Computed values

The reaction Ru(tmm)(CO)2* + H2 → Ru(tmm)(CO)2(H2) (which leaves the surface) on amorphous HfO2 with 6.7 OH per nm², carrying the product of Ru(tmm)(CO)3 → Ru(tmm)(CO)2* + CO (simulation cell cross-section 1.19 nm²) was studied in ωB97M-V//r2SCAN+rVV10 (remark: not checked against measurements; one patch of a glass that a learned potential made; the reference surface relaxed to a lower form), where its ΔETS (vs. separated reactants) equals 0.50 eV, its reaction energy with the products still adsorbed, referenced to the separated reactants equals -0.15 eV, its ΔE_rxn (separated reactants → separated products) equals 0.52 eV and its ΔE_des (gaseous product) equals 0.67 eV. (ethylcyclopentadienyl)(pyrrolyl)ruthenium adsorbed on a full inhibitor layer of aniline (bound by aniline → C6H6N* + ½ H2; 4.5 per nm²) on bare TiN(100) (1.78 nm² cell) was studied in optB88-vdW//r2SCAN+rVV10 (remark: not checked against measurements; its electronic state is in doubt), where its energy change on adsorption of the intact molecule (negative if bound) equals -0.76 eV. Within transition-state theory on r2SCAN+rVV10, the reaction O-[C3H9Si]* + Si(OH)(OtBu)3 → O-Si(OtBu)3* + [C3H9Si]OH (Si(OH)(OtBu)3 = tris(tert-butoxy)(hydroxy)silane) at a full inhibitor layer of (dimethylamino)trimethylsilane (bound by SiMe3(NMe2) + H* → SiC3H9* + C2H7N; 2.8 per nm²) on amorphous SiO2 with 4.1 OH per nm² (1.45 nm² cell, gas at 10 Pa) (remark: not checked against measurements; from a constrained structure, not a true saddle; one patch of a glass that a learned potential made; the final products' energy is unknown; the slab has a lower form; with estimated vibrations) is found to have a log10 of the net rate per site in s⁻¹ at 150 °C, ignoring competing reactions of -38.1, a log10 of the net rate per site in s⁻¹ at 250 °C, ignoring competing reactions of -31.5 and a log10 of the net rate per site in s⁻¹ at 350 °C, ignoring competing reactions of -26.9.